Computed values

r²SCAN+rVV10 gives P-3m1 Mg3Nb6O11(10-10) with an I4/mcm Ta2Ni(101) overlayer (remark: this method failed a lab check: work of separation) a work of separation of 3.19 J m⁻². r²SCAN+rVV10 predicts that F-43m GaP(100) with a Pa-3 CoS2(100) overlayer (remark: this method failed a lab check: work of separation) has a work of separation of 0.73 J m⁻². r²SCAN with HSE06 band edges predicts that the Sc5Si3–Si(100) interface, with Ge segregation (remark: this method failed its lab check) has an Ec − EF at the interface of 0.19 eV and an EF − Ev at the interface of 0.93 eV. DFT (r2SCAN) predicts that the Nb3Au–Ga2AsP(110) interface has an interfacial energy of 0.62 J m⁻². r²SCAN+rVV10 gives Fd-3m Lu2Ti2O7(110) with a Fm-3m HfO2(110) overlayer a work of separation of 2.11 J m⁻², a minimum interfacial distance of 1.90 Å and an interface dipole of -0.02 eV. r²SCAN with HSE06 band edges gives the TiB–CdSe(0001) interface (remark: this method failed its lab check) an Ec − EF at the interface of -0.51 eV and an EF − Ev at the interface of 1.92 eV. r²SCAN+rVV10 with HSE06 band edges gives a Pm-3m NiAl(110) contact to C2/c V2Se9(110) (remark: this method failed a lab check: a barrier's change between two metals on one substrate) an Ec − EF at the interface of 0.74 eV and an EF − Ev at the interface of 0.79 eV. r²SCAN+rVV10 predicts that P4/nmm BaZrN2(001) with a P-4m2 InGaP2(100) [zincblende (110)] overlayer has a work of separation of 0.61 J m⁻², a minimum interfacial distance of 2.22 Å and an interface dipole of 2.09 eV. r²SCAN with HSE06 band edges predicts that the Ta5B6–CdZnTe2(001) interface (remark: this method failed its lab check) has an Ec − EF at the interface of 1.43 eV and an EF − Ev at the interface of 0.05 eV. r²SCAN+rVV10 gives Pm-3m ScF3(110) with an I-43d Cu15Si4(110) overlayer (remark: this method failed a lab check: work of separation) a work of separation of 0.49 J m⁻². r²SCAN+rVV10 gives P63/mmc BaAgSb(10-10) with a P312 SrGeTeO6(0001) overlayer a work of separation of 0.61 J m⁻², a minimum interfacial distance of 2.32 Å and an interface dipole of -2.01 eV. HSE06 with spin–orbit coupling predicts that InAs0.1875P0.8125/In0.8125Ga0.1875P on InP(110) has a barrier height for electrons going from InAs0.1875P0.8125 to In0.8125Ga0.1875P of 0.034 eV, a barrier height for holes going from InAs0.1875P0.8125 to In0.8125Ga0.1875P of 0.095 eV, a computed energy gap of InAs0.1875P0.8125 of 1.180 eV and a computed energy gap of In0.8125Ga0.1875P of 1.310 eV. r²SCAN+rVV10 gives I4mm BaSrTi2O6(110) [perovskite (100)] with a Cmcm TiSi2(010) overlayer a minimum interfacial distance of 1.99 Å and an interface dipole of -0.59 eV. dielectric-dependent PBE0 gives Sc0.9Mg0.1O1.45 deposited on GaN (remark: a learned potential made the glass) a computed electronic band gap of the insulating layer of 5.967 eV. r²SCAN+rVV10 with HSE06 band edges predicts that the 2D heterostructure Sb2Te2Se/SnS2 (remark: this method failed a lab check: barrier for holes) has a barrier height for holes going from SnS2 to Sb2Te2Se of -2.029 eV. r²SCAN+rVV10 with HSE06 band edges predicts that the Ti-terminated PbTiO3(100)/Cd(0001) interface has an Ec − EF at the interface of 0.55 eV. r²SCAN+rVV10 predicts that I-42d MgGeAs2(101) with a P42/mnm IrO2(101) overlayer (remark: this method failed a lab check: work of separation) has a work of separation of 2.00 J m⁻². r²SCAN+rVV10 predicts that P63/m Ti3Se4(11-20) on Pnma MoGe2(100) has a work of separation of 1.40 J m⁻², a minimum interfacial distance of 2.50 Å and a contact potential difference Φ(Ti3Se4) − Φ(MoGe2) of -0.38 eV. HSE06 with r²SCAN's spin-orbit shift predicts that HfSe2 on HfSSe has a computed energy gap of HfSSe of 1.411 eV and a computed energy gap of HfSe2 of 1.132 eV. a dielectric-dependent hybrid with spin–orbit coupling gives the PbSnO3/KTa0.25Nb0.75O3 heterojunction, pseudomorphic on PbSnO3(001) (remark: this method failed a lab check: barrier for electrons) a barrier height for electrons going from PbSnO3 to KTa0.25Nb0.75O3 of -0.463 eV. DFT (r2SCAN) gives NiTl on ZrO2 (remark: a learned potential made the glass) a work function of the separated electrode of 3.617 eV and an unrelaxed work of separation of 0.362 J m⁻². r²SCAN with HSE06 band edges gives Cr3Si on GaN(10-10) (remark: this method failed its lab check) an Ec − EF at the interface of 0.57 eV and an EF − Ev at the interface of 2.59 eV. r²SCAN+rVV10 predicts that R-3m PtCoO2(01-12) on P42/mnm TiO2(100) has a minimum interfacial distance of 1.82 Å and an interface dipole of -0.43 eV. r²SCAN with HSE06 band edges predicts that the Y2C–AlN(0001) interface (remark: this method failed its lab check) has an Ec − EF at the interface of 2.97 eV and an EF − Ev at the interface of 2.64 eV.